{"formula": "YBCO-247 (Ba4Y2Cu7O15)", "xc": "r²SCAN", "log-log slope of magnetic moment versus volume": 0.48, "hydrostatic bulk modulus [GPa]": 117}
{"formula": "YbCd₄O(BO₃)₃", "sg": "Cm, monoclinic", "xc": "r²SCAN", "log-log slope of magnetic moment versus volume": 0.02, "hydrostatic bulk modulus [GPa]": 128}
{"formula": "Ti₆Sn₂O", "sg": "I4/mmm, tetragonal", "xc": "r²SCAN", "log-log slope of magnetic moment versus volume": 2.72, "hydrostatic bulk modulus [GPa]": 127}
{"formula": "CrRuRhGa", "sg": "F4̄3m, cubic", "xc": "r²SCAN", "log-log slope of magnetic moment versus volume": 1.06, "hydrostatic bulk modulus [GPa]": 227}
{"formula": "CaMgIr₄", "sg": "F4̄3m, cubic", "xc": "r²SCAN", "log-log slope of magnetic moment versus volume": 2.18, "hydrostatic bulk modulus [GPa]": 194}
{"formula": "La5Ge2As", "sg": "I4/mcm", "xc": "r²SCAN", "log-log slope of magnetic moment versus volume": 2.40, "hydrostatic bulk modulus [GPa]": 44.1}
{"formula": "Tm₃Co₁₁B₄", "sg": "P6/mmm, hexagonal", "xc": "r²SCAN", "remark": "4f moments left out", "log-log slope of magnetic moment versus volume": 1.32, "hydrostatic bulk modulus [GPa]": 186}
{"formula": "Mn2PdTe6", "sg": "P-31m", "xc": "r2SCAN+rVV10", "log-log slope of magnetic moment versus volume": 0.60, "hydrostatic bulk modulus [GPa]": 38.4}
{"formula": "Sc2VRh5B2", "sg": "P4/mbm", "xc": "r²SCAN", "log-log slope of magnetic moment versus volume": 1.71, "hydrostatic bulk modulus [GPa]": 212}
{"formula": "Mo5Cr3", "sg": "Cmmm", "xc": "r²SCAN", "log-log slope of magnetic moment versus volume": 8.20, "hydrostatic bulk modulus [GPa]": 222}
{"formula": "Fe4PdPt5", "sg": "P4/mmm", "xc": "r²SCAN", "log-log slope of magnetic moment versus volume": 0.42, "hydrostatic bulk modulus [GPa]": 216}
{"formula": "ScNbCr4", "sg": "F-43m", "xc": "r²SCAN", "log-log slope of magnetic moment versus volume": 6.40, "hydrostatic bulk modulus [GPa]": 51.3}
{"formula": "Fe₂Pt", "sg": "I4₁/amd, tetragonal", "xc": "r²SCAN", "log-log slope of magnetic moment versus volume": 0.47, "hydrostatic bulk modulus [GPa]": 194}
{"formula": "Nb₂FeSi₂", "sg": "C2/m, monoclinic", "xc": "r²SCAN", "log-log slope of magnetic moment versus volume": 6.00, "hydrostatic bulk modulus [GPa]": 190}
{"formula": "Ni₃Pt₂", "sg": "Pm, monoclinic", "xc": "r²SCAN", "log-log slope of magnetic moment versus volume": 0.75, "hydrostatic bulk modulus [GPa]": 214}
{"formula": "ScCoNi", "sg": "Imma, orthorhombic", "xc": "r²SCAN", "log-log slope of magnetic moment versus volume": 1.73, "hydrostatic bulk modulus [GPa]": 145}